{"formula": "Cu6SeS5", "sg": "P3m1", "case": "at 1.5 GPa", "xc": "PET-OMat-S (machine-learned potential)", "atomic volume [Å3/atom]": 17.2}
{"formula": "ScAlTa2O8", "sg": "P2", "xc": "r²SCAN", "computed minimum direct energy gap [eV]": 4.303}
{"formula": "rhombohedral Sb2Se3", "sg": "R-3m", "xc": "LDA", "Voigt–Reuss–Hill shear modulus [GPa]": 30.49, "Young's modulus (Voigt–Reuss–Hill average) [GPa]": 75.58, "elastic tensor component C11 [GPa]": 104.2, "elastic tensor component C12 [GPa]": 28.71, "elastic tensor component C13 [GPa]": 30.93, "elastic tensor component C33 [GPa]": 59.48}
{"formula": "Al3GaB2As6", "sg": "Cm", "case": "-1.5% biaxial strain in the (001) plane", "xc": "PET-OMat-S (machine-learned potential)", "atomic volume [Å3/atom]": 19.7}
{"formula": "ordered W0.25Mo0.75S2", "sg": "Imm2", "case": "+3% biaxial strain in the (010) plane, other dimensions held", "xc": "GFN1-xTB (tight binding)", "computed E_gap [eV]": 0.93}
{"formula": "CsNaPdI2Br4", "sg": "I-4m2", "xc": "r2SCAN+D3(BJ)-ATM", "formation enthalpy [eV/atom]": -1.15}
{"formula": "Fe", "sg": "Fm-3m", "xc": "revPBE", "remark": "doubtful", "DOS near E_F (about ±0.2 eV) [states/eV per atom]": 1.608, "Fermi velocity averaged over the Fermi surface [10⁵ m/s]": 3.761}
{"formula": "NiAs-type TiSb", "sg": "P6_3/mmc", "xc": "PBE", "remark": "without LO-TO splitting", "top zone-centre optical mode [cm-1]": 235}
{"formula": "Sn2STe", "sg": "Cm", "xc": "PBEsol", "crystal density [g/cm³]": 6.077, "mean nearest-neighbor separation [Å]": 2.938, "lattice parameter a [Å]": 7.386, "length of lattice vector b [Å]": 4.264, "c lattice constant [Å]": 7.316, "β (conventional cell) [deg]": 109.7}
{"formula": "ordered AlAs0.5Sb0.5", "sg": "R3m", "case": "+0.8% biaxial strain in the (0001) plane", "xc": "PBE+D3", "m_e* [mₑ]": 0.09}
{"formula": "CdMnO3", "sg": "I4/mcm", "xc": "PBE", "largest on-site spin moment [μB]": 2.534, "hole effective mass (harmonic mean over directions) [mₑ]": 2.319}
{"formula": "SnTiSi2O8", "sg": "P-4m2", "xc": "LDA", "atomic volume [Å3/atom]": 20.8}
{"formula": "ordered W0.5Mo0.5O3", "sg": "P42_12", "xc": "r²SCAN", "formation enthalpy [eV/atom]": -2.18}
{"formula": "VTa3S10", "sg": "P4mm", "case": "at 1 GPa", "xc": "vdW-DF-cx", "remark": "doubtful", "largest on-site spin moment [μB]": 0.555}
{"formula": "Re2MoTi", "sg": "Fm-3m", "case": "-2% biaxial strain in the (110) plane", "xc": "PET-OMat-S (machine-learned potential)", "energy difference ΔE with respect to the unstrained lattice [meV per atom]": 19.22, "⟨σ_∥⟩ (tension positive) [GPa]": -10.47}
{"formula": "Nd2NiO4", "sg": "I4/mmm", "case": "+2% biaxial strain in the (110) plane", "xc": "PBEsol", "strain perpendicular to the (110) plane [%]": -1.118}
{"formula": "Mg3PbS4", "sg": "R3m", "case": "at 2 GPa", "xc": "r²SCAN", "computed E_gap [eV]": 1.71}
{"formula": "Cr4N", "sg": "P-43m", "xc": "PET-OMat-S (machine-learned potential)", "lowest q = 0 optical phonon frequency ν_opt (minus sign if imaginary) [cm-1]": -48.95}
{"formula": "Ge4Si", "sg": "Imma", "xc": "PBEsol", "lattice parameter a [Å]": 3.979, "length of lattice vector b [Å]": 3.979, "c lattice constant [Å]": 27.98, "crystal density [g/cm³]": 4.777, "mean nearest-neighbor separation [Å]": 2.424, "shortest Ge–X distance (X in the first shell) [Å]": 2.409}
{"formula": "Y2TaAsO8", "sg": "Cm", "xc": "HSE06", "computed E_gap [eV]": 4.24}
{"formula": "Ti3Si3N8", "sg": "R3", "xc": "PBEsol", "atomic volume [Å3/atom]": 11.0}
{"formula": "InSc2BN4", "sg": "P3m1", "xc": "GW (G0W0 from PBE)", "computed minimum direct energy gap [eV]": 1.669}
{"formula": "ZrSiS", "sg": "P4/nmm", "case": "+1.6% uniaxial strain along [100]", "xc": "PBEsol", "energy difference ΔE with respect to the unstrained lattice [meV per atom]": 2.851, "uniaxial stress (tension positive) [GPa]": 3.582}
{"formula": "ReWNbS6", "case": "sheet, -0.5% uniaxial strain in its plane, at right angles to a shortest lattice vector", "xc": "HSE06@PBE", "valence band maximum below the vacuum level [eV]": 5.96}
{"formula": "MoO3", "case": "sheet, +0.5% uniaxial strain in its plane, at right angles to a shortest lattice vector", "xc": "PBE", "lattice parameter a [Å]": 3.677, "length of lattice vector b [Å]": 3.949, "mean nearest-neighbor separation [Å]": 1.766, "distance between the outermost atomic planes [Å]": 6.373, "shortest Mo–X distance (X in the first shell) [Å]": 1.680, "maximum distance from Mo to its first-shell neighbors [Å]": 2.214}
{"formula": "Zn5Mg2O7", "sg": "R3m", "xc": "MACE-MPA-0+D3(BJ) (machine-learned potential)", "atomic volume [Å3/atom]": 12.1}
{"formula": "CdMgGe2P4", "sg": "I-4", "case": "+1.2% biaxial strain in the (001) plane", "xc": "PBEsol", "lattice parameter a [Å]": 5.802, "c lattice constant [Å]": 10.54, "crystal density [g/cm³]": 3.798, "mean nearest-neighbor separation [Å]": 2.388, "shortest Mg–X distance (X in the first shell) [Å]": 2.535, "maximum distance from Mg to its first-shell neighbors [Å]": 2.535}
{"formula": "InTi2C MAX phase", "case": "-0.75% biaxial strain in the (11-20) plane", "xc": "PBEsol", "lattice parameter a [Å]": 3.094, "c lattice constant [Å]": 13.93, "crystal density [g/cm³]": 6.370, "mean nearest-neighbor separation [Å]": 2.316, "shortest C–X distance (X in the first shell) [Å]": 2.096, "maximum distance from C to its first-shell neighbors [Å]": 2.106, "experiment": "unstrained InTi2C (MAX phase, P63/mmc): a = 3.13, c = 14.06 Å; unstrained InTi2C (P63/mmc): density = 6.2 g/cm³ (theoretical density from lattice parameters)"}
{"formula": "VSi", "sg": "Amm2", "case": "+1% uniaxial strain along [001], other dimensions held", "xc": "MACE-MPA-0 (machine-learned potential)", "remark": "doubtful: it relaxed to a cell whose proportions differ from the given one's by over 8%", "energy difference ΔE with respect to the unstrained lattice [meV per atom]": 0.757, "uniaxial stress (tension positive) [GPa]": 1.828}
{"formula": "GeSiN2O", "sg": "Cc", "case": "+1% uniaxial strain along [010]", "xc": "HSE06@PBE", "computed E_gap [eV]": 5.40}
{"formula": "Nb3Si3C4Ge2", "sg": "P3m1", "case": "at 20 GPa", "xc": "PET-OMAD-S (machine-learned potential)", "atomic volume [Å3/atom]": 12.8}
{"formula": "Zr3Hf3N4O6", "sg": "Cm", "case": "+3% uniaxial strain along [010]", "xc": "PET-MAD-S 1.6 (machine-learned potential)", "atomic volume [Å3/atom]": 14.3}